{"compound": "H_i defect in amorphous In-Ga-Zn oxide, cation ratio In:Ga:Zn = 1:3:6", "system": "154-atom cell, configuration 7", "method": "DD-PBE0 + transition-state theory with r²SCAN prefactors", "remark": "a learned potential made the glass; the activation energy is too high, to judge by measurements", "log₁₀(D / cm² s⁻¹) in charge state +1 at 100 °C": -15.9, "log₁₀(D / cm² s⁻¹) in charge state +1 at 200 °C": -12.8, "log₁₀(D / cm² s⁻¹) in charge state +1 at 300 °C": -10.8, "log₁₀(D / cm² s⁻¹) in charge state +1 at 400 °C": -9.4}
{"compound": "a-InGaZnO4 cooled at a rate of 3 × 10¹² K/s", "system": "Ga atom (with a share of the trapped electrons; neighbours O at 1.94, 1.98, 2.07 and 2.25 Å; nearest metal Zn at 2.53 Å; 1.91 Å from the defect) at an O vacancy holding one H (charge -1; as H on metal; the missing O was bonded to 1 In, 1 Ga and 2 Zn; nearest metals Zn at 1.3 Å, Ga at 1.9 Å, Zn at 1.9 Å, In at 2.6 Å and Ga at 3.2 Å)", "method": "r²SCAN ΔSCF", "remark": "not checked against measurements; a learned potential made the glass; it may ionize in a larger cell; metals trap two of the electrons, and in HSE06 such forms are almost never as stable as charge +1; without the cell's charged background, about 0.2 eV higher per unit of positive charge", "Ga 2p core-level binding energy shift relative to the Ga average in the defect-free film [eV]": -0.56}
{"compound": "CH3-terminated Si(111) (one CH3 per top-layer Si)", "system": "etch step (*Si)3Si(CH3) + HF(g) → (*Si)2SiF(CH3) + *SiH (HF breaking the Si-Si back bond), computational cell spanning 1.15 nm² in the surface plane", "method": "RPBE//r²SCAN+rVV10", "remark": "not checked against measurements", "E(product) − E(separated reactants) at the best site found [eV]": 0.72}
{"compound": "gas-phase dissociation CrO2H(NMe2)⁻ → CrO2(NMe2) + H⁻", "method": "ωB97M-V//ωB97X-D3(BJ)", "remark": "not checked against measurements; unsure, as CCSD(T) disagrees; the double hybrid and the other functionals disagree", "reaction energy for dissociation at 0 K [eV]": 3.71}
{"compound": "O/Cl:Ge(100)-(2×1) (one Cl on every dimer atom, 12.5 O nm⁻²)", "system": "reaction O(g) → O(surface), simulation cell with a 1.28 nm² cross-section parallel to the surface", "method": "HSE06//r²SCAN+rVV10", "remark": "r2SCAN+rVV10 missed its lab check on metals; a rebuilt layer, which a real surface needn't reach", "avg. reaction energy, zero to current coverage [eV]": -5.10}
{"compound": "beta-Ga2O3", "space_group": "C2/m", "system": "Br on O's site, threefold (two octahedral Ga neighbors) O site, charge +1, no free-carrier scattering, 1e20 defects/cm³", "method": "HSE06 (partly with r²SCAN force constants) + T-matrix and Boltzmann transport", "remark": "the same calculation in r2SCAN missed its lab check on dopants that give free carriers; the longest shear waves are probably too slow", "average phonon-defect scattering rate at 1 THz due to the mass difference only [ns⁻¹]": 0.069}
{"compound": "alpha-Al2O3", "space_group": "R-3c, No. 167", "system": "defect pair of a C atom occupying an O lattice site and an Y atom occupying an Al lattice site, charge -1, spin 1/2, about C1 symmetry, nucleus: Y with 5 O at 2.07 to 2.29 Å and 1 C at 2.20 Å, part of the defect, 2.2 Å from the atom with the most spin", "method": "DFT-HSE06", "spin density integrated over the atom's Voronoi cell [electrons]": 0.071, "site-projected net spin of s character (PAW sphere) [electrons]": 0.017, "PAW-sphere p spin population of the atom [electrons]": 0.067, "d contribution to the site's PAW-sphere spin magnetisation [electrons]": 0.071, "f-electron spin density integrated over the atomic PAW sphere [electrons]": 0.014}
{"compound": "a-HfO2 (6.7 F/nm²)", "system": "Ti atom (bonded to 4 Cl, and to O and F of the surface) of intact adsorbed TiCl4, θ = 0.84 nm⁻²", "method": "HSE06 ΔSCF on r²SCAN+rVV10 geometries", "remark": "not checked against measurements; one small patch, and a learned potential made the glass; the surface is metastable, as it has a lower form; a bond of the surface opens; less sure, as electrons probably drifted into a level that the hole pulls down; less sure for a transition metal in a compound", "Ti 2p3/2 chemical shift referenced to the titanium atom bonded to 4 Cl in the free TiCl4 molecule [eV]": -1.20}
{"compound": "Q³ α-cristobalite SiO2(101) surface (4.9 SiOH nm⁻²)", "system": "gain peak (mostly the O-H stretch of hydrogen-bonded OH bonded to Si) in the infrared difference spectrum (after less before, reacting groups only, field normal to the surface, 20 cm-1 line width) of the step O-HfI3* + H2O → O-HfI2(OH)* + HI (earlier: HfI4 binds at O-H and loses I as HI), cell covering 1.6 square nanometres", "method": "r²SCAN+rVV10", "remark": "not checked against measurements; the product may have lower forms", "IR intensity gained per cell (single-line equivalent at equal height) [km/mol]": 150}
{"compound": "amorphous indium zinc oxide with an atomic In:Zn ratio of 1:2", "system": "O atom (bonded to 1 In and 4 Zn at 1.97 to 2.43 Å), melt-quench model no. 7, without defects", "method": "DFT-r2SCAN", "remark": "such values missed their lab check; a learned potential made the glass", "¹⁷O NMR quadrupolar coupling parameter C_Q [MHz]": 2.56, "asymmetry parameter η of the electric field gradient tensor": 0.46}
{"compound": "bare Mo(110)", "system": "surface Mo atom (bonded to 10 Mo, and to C of the adsorbate; level with the adsorbate-free surface's top heavy atom; one of 2 alike) beside intact adsorbed RuCp2, coverage 0.89 per nm²", "method": "PBEsol ΔSCF on r²SCAN+rVV10 geometries", "remark": "its lab check passed, but had no case like this; partly dissociated, with a bond stretched by over 18%", "Mo 3d5/2 binding energy (referenced to the Fermi level, calibrated to one measured line) [eV]": 227.72, "ΔEB(Mo 3d5/2) relative to the substrate line [eV]": -0.18}
{"compound": "bare (110)-oriented W", "system": "band of the up-and-down vibration of H bonded to three W (mixed with the in-plane vibration of H bonded to three W; one mode per cell) at the reacting site after the step EtSH → SEt* + H* (EtSH dissociates at a bond to H), cell covering 1.1 square nanometres", "method": "r²SCAN+rVV10", "remark": "not checked against measurements; the product may have lower forms", "IR intensity per cell from the dynamic dipole normal to the surface [km/mol]": 0.1}